Task: estimate the r2SCAN+rVV10 result for the reaction Zr-O + H2O → Zr-OH + H-O of one molecule with one Zr-O bond in non-crystalline ZrSiO4 (one bond chosen for a low-lying TS, d(Zr–O) = 2.09 Å, ∠Zr–O–Zr = 98° and 149° from this bond, 5 O on the attacked Zr, 3 Zr on the leaving O) (remark: a learned potential made the glass; other bonds change too).
Answer: zero-point correction ΔE_ZPE for the intact molecule adjacent to the bond before reaction (vs. isolated molecule and pristine glass) 0.14 eV

Q: What does r2SCAN+rVV10 give for the reaction Si-CH3 + CH3OH → Si-OCH3 + CH4 of one molecule with one Si-CH3 bond in hydrogenated amorphous silicon carbonitride (a-SiCN:H, 39 at.% H, Si36N22C28H54 cell) (attack on Si bonded to 2 N and 2 C, cleaving one 1.86 Å bond to C that carries 3 H and 1 Si, at 110°, 111° and 112° to that bond, site chosen for low TS energy) (remark: the glass is a bond-switching model)?
A: The zero-point correction ΔE_ZPE for the intact molecule adjacent to the bond before reaction (vs. isolated molecule and pristine glass) is 0.05 eV, the ZPE correction to the TS energy (relative to the gas-phase molecule and the empty glass) is -0.05 eV and the ZPVE correction to the reaction energy (free molecule and guest-free glass as reactants, by-product released to the gas phase) is -0.01 eV.

Task: estimate the r2SCAN+rVV10 result for the reaction Si-O + HCl → Si-Cl + H-O of one molecule with one Si-O bond in Si27C18O45H54 model of organosilicate glass (SiCOH) with a methyl-to-silicon ratio of 2:3 (a single typical 1.62 Å bond between the attacked Si (bound to 4 O) and the leaving O (bound to 2 Si, bond angle 145°)) (remark: the glass is a bond-switching model).
Answer: zero-point correction ΔE_ZPE for the intact molecule adjacent to the bond before reaction (vs. isolated molecule and pristine glass) 0.05 eV and ZPE correction to the reaction energy (from the gas-phase molecule and pristine glass) 0.13 eV

Task: estimate the r2SCAN+rVV10 result for the reaction Si-CH3 + H2 → Si-H + CH4 of one molecule with one Si-CH3 bond in organosilicate glass (SiCOH) with one methyl group to each Si (modelled as Si22C22O33H66) (at one 1.84 Å bond picked as typical, with the attacked Si bonded to 3 O and 1 C, and the leaving C to 3 H and 1 Si at angles of 110°, 111° and 113° to the bond) (remark: the glass is a bond-switching model).
Answer: zero-point correction ΔE_ZPE for the intact molecule adjacent to the bond before reaction (vs. isolated molecule and pristine glass) 0.08 eV and ZPVE correction to the reaction energy (free molecule and guest-free glass as reactants, by-product released to the gas phase) 0.19 eV

Q: What does r2SCAN+rVV10 give for the reaction P-O + NH3 → P-NH2 + H-O of one molecule with one P-O bond in BPSG dielectric containing three boron and two phosphorus atoms per 14 silicon atoms (represented by Si28B6P4O75) (at a 1.58 Å scissile bond chosen as representative, where the attacked phosphorus has 4 O ligands and the leaving oxygen binds 1 B and 1 P at 140° to the bond) (remark: the glass is a bond-switching model; other bonds change too)?
A: The zero-point correction ΔE_ZPE for the intact molecule adjacent to the bond before reaction (vs. isolated molecule and pristine glass) is 0.19 eV and the ZPE correction to the reaction energy (from the gas-phase molecule and pristine glass) is 0.10 eV.

Task: estimate the r2SCAN+rVV10 result for the reaction Si-H + HF → Si-F + H2 of one molecule with one Si-H bond in hydrogenated amorphous silicon, with 10% H (modelled as H12Si108) (at one 1.49 Å bond picked for a low transition state, with the attacked Si bonded to H at 1.49, H at 1.49, Si at 2.30 and Si at 2.30 Å, and the leaving H to Si at 1.49 Å, the 1st of 2 such) (remark: a learned potential made the glass; some cells of the glass have a lower form).
Answer: zero-point correction ΔE_ZPE for the intact molecule adjacent to the bond before reaction (vs. isolated molecule and pristine glass) 0.04 eV and ZPVE correction to the reaction energy (free molecule and guest-free glass as reactants, by-product released to the gas phase) -0.13 eV

Q: What does r2SCAN+rVV10 give for the reaction Si-O + HF → Si-F + H-O of one molecule with one Si-O bond in amorphous SiO_x network with stoichiometry x = 1.5 (represented by Si44O66) (attack on Si bonded to 3 O and 1 Si at one representative 1.63 Å bond, leaving O bonded to 2 Si, 137° bond angle at that O) (remark: the glass is a bond-switching model)?
A: The zero-point correction ΔE_ZPE for the intact molecule adjacent to the bond before reaction (vs. isolated molecule and pristine glass) is 0.07 eV, the ZPE correction to the TS energy (relative to the gas-phase molecule and the empty glass) is 0.06 eV and the ZPE correction to the reaction energy (from the gas-phase molecule and pristine glass) is 0.10 eV.

Task: estimate the r2SCAN+rVV10 result for the reaction Si-O + HF → Si-F + H-O of one molecule with one Si-O bond in Si42C10O64 model of amorphous silicon oxycarbide containing 9 at.% carbon and no hydrogen (a single typical 1.61 Å bond between the attacked Si (bound to 4 O) and the leaving O (bound to 2 Si, bond angle 122°)) (remark: the glass is a bond-switching model).
Answer: zero-point correction ΔE_ZPE for the intact molecule adjacent to the bond before reaction (vs. isolated molecule and pristine glass) 0.07 eV

Task: estimate the r2SCAN+rVV10 result for the reaction Si-H + HF → Si-F + H2 of one molecule with one Si-H bond in hydrogenated amorphous silicon carbide (SiC:H) with 42% H (modelled as Si40C44H60) (at one 1.49 Å bond picked for a low transition state, with the attacked Si bonded to H at 1.49, C at 1.86, C at 1.90 and C at 1.92 Å, and the leaving H to 1 Si) (remark: the glass is a bond-switching model).
Answer: zero-point correction ΔE_ZPE for the intact molecule adjacent to the bond before reaction (vs. isolated molecule and pristine glass) 0.05 eV, ZPE correction to the TS energy (relative to the gas-phase molecule and the empty glass) -0.03 eV and ZPVE correction to the reaction energy (free molecule and guest-free glass as reactants, by-product released to the gas phase) -0.14 eV

Q: What does r2SCAN+rVV10 give for the reaction Mg-O + H2O → Mg-OH + H-O of one molecule with one Mg-O bond in non-crystalline MgAl2O4 (for cleavage of one typical Mg–O bond of length 2.05 Å, Mg center bound to 5 O, departing O bound to 3 Al and 1 Mg, angles at O of 96°, 111° and 114° to the bond) (remark: a learned potential made the glass; other bonds change too)?
A: The zero-point correction ΔE_ZPE for the intact molecule adjacent to the bond before reaction (vs. isolated molecule and pristine glass) is 0.10 eV.

Q: What does r2SCAN+rVV10 give for the reaction Hf-N + NH3 → Hf-NH2 + H-N of one molecule with one Hf-N bond in non-crystalline Hf2Si2O5N2 (at one 2.01 Å bond picked for a low transition state and for a low product, with the attacked Hf bonded to 4 O and 2 N, and the leaving N to 2 Si and 1 Hf at angles of 121° and 138° to the bond) (remark: a learned potential made the glass; other bonds change too)?
A: The zero-point correction ΔE_ZPE for the intact molecule adjacent to the bond before reaction (vs. isolated molecule and pristine glass) is 0.13 eV.

Q: What does r2SCAN+rVV10 give for the reaction P=O + NH3 → P(NH2)-OH of one molecule with one P=O bond in P-doped amorphous SiO2 (PSG) with eight Si atoms for every P atom (simulation cell Si32P4O74) (at one 1.45 Å P=O bond of the attacked PO4 unit, selected for low transition-state energy, the doubly bonded O bound to 1 P) (remark: the glass is a bond-switching model; other bonds change too)?
A: The zero-point correction ΔE_ZPE for the intact molecule adjacent to the bond before reaction (vs. isolated molecule and pristine glass) is 0.18 eV.

Task: estimate the r2SCAN+rVV10 result for the reaction Si-H + HF → Si-F + H2 of one molecule with one Si-H bond in SiN:H (amorphous, H content 20 at.%, model Si44N62H26) (one 1.47 Å bond taken as typical, bond lengths at the attacked Si: 1.47 Å to H and 1.74, 1.75, 1.77 Å to N, outgoing H attached to 1 Si) (remark: the glass is a bond-switching model).
Answer: zero-point correction ΔE_ZPE for the intact molecule adjacent to the bond before reaction (vs. isolated molecule and pristine glass) 0.07 eV, ZPE correction to the TS energy (relative to the gas-phase molecule and the empty glass) -0.01 eV and ZPVE correction to the reaction energy (free molecule and guest-free glass as reactants, by-product released to the gas phase) -0.14 eV

Q: What does r2SCAN+rVV10 give for the reaction Si-O + HF → Si-F + H-O of one molecule with one Si-O bond in standard-density a-SiO2 network prepared by the bond-switch technique (single 1.64 Å bond picked for low TS energy, attacked Si 4-fold coordinated by O, leaving O 2-fold coordinated by Si, bond angle at that O 129°) (remark: the glass is a bond-switching model)?
A: The zero-point correction ΔE_ZPE for the intact molecule adjacent to the bond before reaction (vs. isolated molecule and pristine glass) is 0.07 eV and the ZPE correction to the reaction energy (from the gas-phase molecule and pristine glass) is 0.10 eV.

Q: What does r2SCAN+rVV10 give for the reaction Si-Si + H2O → Si-OH + H-Si of one molecule with one Si-Si bond in Si-rich a-SiN:H with 13 at.% H (Si52N56H16 model) (at one 2.37 Å bond picked for a low product, with the attacked Si bonded to 3 N and 1 Si, and the leaving Si to 3 N and 1 Si at angles of 98°, 98° and 117° to the bond) (remark: the glass is a bond-switching model)?
A: The zero-point correction ΔE_ZPE for the intact molecule adjacent to the bond before reaction (vs. isolated molecule and pristine glass) is 0.12 eV, the ZPE correction to the TS energy (relative to the gas-phase molecule and the empty glass) is -0.03 eV and the ZPE correction to the reaction energy (from the gas-phase molecule and pristine glass) is 0.06 eV.

Task: estimate the r2SCAN+rVV10 result for the reaction B-C + H2 → B-H + H-C of one molecule with one B-C bond in SiBCN glass (H atomic fraction 8%, model stoichiometry Si28B24N54C8H10) (at one 1.42 Å bond picked for a low product, with the attacked B bonded to 1 N and 1 C, and the leaving C to 1 B and 2 Si at angles of 117° and 125° to the bond) (remark: the glass is a bond-switching model; this glass's gap and easiest reactions may be those of defects).
Answer: zero-point correction ΔE_ZPE for the intact molecule adjacent to the bond before reaction (vs. isolated molecule and pristine glass) 0.05 eV

Q: What does r2SCAN+rVV10 give for the reaction Al-O + NH3 → Al-NH2 + H-O of one molecule with one Al-O bond in non-crystalline Al2O3 (one bond chosen for a low-lying TS, d(Al–O) = 1.83 Å, ∠Al–O–Al = 118° and 148° from this bond, 5 O on the attacked Al, 3 Al on the leaving O) (remark: a learned potential made the glass; other bonds change too; includes a lasting rearrangement of the glass)?
A: The zero-point correction ΔE_ZPE for the intact molecule adjacent to the bond before reaction (vs. isolated molecule and pristine glass) is 0.18 eV, the ZPE correction to the TS energy (relative to the gas-phase molecule and the empty glass) is 0.08 eV and the ZPE correction to the reaction energy (from the gas-phase molecule and pristine glass) is 0.14 eV.

Task: estimate the r2SCAN+rVV10 result for the reaction Al-N + NH3 → Al-NH2 + H-N of one molecule with one Al-N bond in amorphous AlN (at one 1.86 Å bond picked for a low transition state, with the attacked Al bonded to 4 N, and the leaving N to 4 Al at angles of 86°, 107° and 162° to the bond) (remark: a learned potential made the glass; other bonds change too).
Answer: zero-point correction ΔE_ZPE for the intact molecule adjacent to the bond before reaction (vs. isolated molecule and pristine glass) 0.12 eV

Q: What does r2SCAN+rVV10 give for the reaction Si-C + HCl → Si-Cl + H-C of one molecule with one Si-C bond in organosilicate glass (SiCOH) with CH2 as a quarter of its bridges (modelled as Si32C16O48H32) (at one 1.87 Å bond picked for a low transition state, with the attacked Si bonded to 2 O and 2 C, and the leaving C to 2 H and 2 Si at angles of 109°, 110° and 111° to the bond) (remark: the glass is a bond-switching model)?
A: The zero-point correction ΔE_ZPE for the intact molecule adjacent to the bond before reaction (vs. isolated molecule and pristine glass) is 0.06 eV, the ZPE correction to the TS energy (relative to the gas-phase molecule and the empty glass) is 0.04 eV and the ZPE correction to the reaction energy (from the gas-phase molecule and pristine glass) is 0.17 eV.

Q: What does r2SCAN+rVV10 give for the reaction Si-N + H2S → Si-SH + H-N of one molecule with one Si-N bond in non-crystalline Si3N4 (one bond chosen for a low-lying TS, d(Si–N) = 1.82 Å, ∠Si–N–Si = 90° and 134° from this bond, 4 N on the attacked Si, 3 Si on the leaving N) (remark: a learned potential made the glass; other bonds change too; the molecule is no longer intact at the start)?
A: The zero-point correction ΔE_ZPE for the intact molecule adjacent to the bond before reaction (vs. isolated molecule and pristine glass) is 0.15 eV.

Task: estimate the r2SCAN+rVV10 result for the reaction Si-N + HF → Si-F + H-N of one molecule with one Si-N bond in hydrogenated amorphous silicon carbonitride (a-SiCN:H, 21 at.% H, Si46N32C26H28 cell) (single bond of length 1.81 Å chosen for a low saddle-point energy, nearest neighbours 2 N and 2 C for the attacked Si and 3 Si for the leaving N, angles to the bond at the latter 95° and 130°) (remark: the glass is a bond-switching model; this glass's gap and easiest reactions may be those of defects).
Answer: zero-point correction ΔE_ZPE for the intact molecule adjacent to the bond before reaction (vs. isolated molecule and pristine glass) 0.03 eV and ZPE correction to the reaction energy (from the gas-phase molecule and pristine glass) 0.14 eV

Q: What does r2SCAN+rVV10 give for the reaction Hf-O + H2O → Hf-OH + H-O of one molecule with one Hf-O bond in amorphous HfO2 (at one 1.92 Å bond picked for a low transition state and for a low product, with the attacked Hf bonded to 7 O, and the leaving O to 2 Hf at an angle of 113° to the bond) (remark: a learned potential made the glass; other bonds change too)?
A: The zero-point correction ΔE_ZPE for the intact molecule adjacent to the bond before reaction (vs. isolated molecule and pristine glass) is 0.12 eV.

Task: estimate the r2SCAN+rVV10 result for the reaction B-O + NH3 → B-NH2 + H-O of one molecule with one B-O bond in B-doped silica glass with B/Si = 4/15 (simulated as Si30B8O72) (for one 1.37 Å B–O bond chosen for a low-energy transition state, attacked B bonded to 3 O, leaving O bonded to 1 B and 1 Si with a bond angle of 124°) (remark: the glass is a bond-switching model).
Answer: zero-point correction ΔE_ZPE for the intact molecule adjacent to the bond before reaction (vs. isolated molecule and pristine glass) 0.16 eV, ZPE correction to the TS energy (relative to the gas-phase molecule and the empty glass) 0.03 eV and ZPE correction to the reaction energy (from the gas-phase molecule and pristine glass) 0.10 eV

Q: What does r2SCAN+rVV10 give for the reaction Si-O + NH3 → Si-NH2 + H-O of one molecule with one Si-O bond in amorphous SiOₓ with x = 1.75 (modelled as Si40O70) (at one 1.63 Å bond picked as typical, with the attacked Si bonded to 3 O and 1 Si, and the leaving O to 2 Si at an angle of 144° to the bond) (remark: the glass is a bond-switching model)?
A: The zero-point correction ΔE_ZPE for the intact molecule adjacent to the bond before reaction (vs. isolated molecule and pristine glass) is 0.06 eV and the ZPE correction to the TS energy (relative to the gas-phase molecule and the empty glass) is 0.02 eV.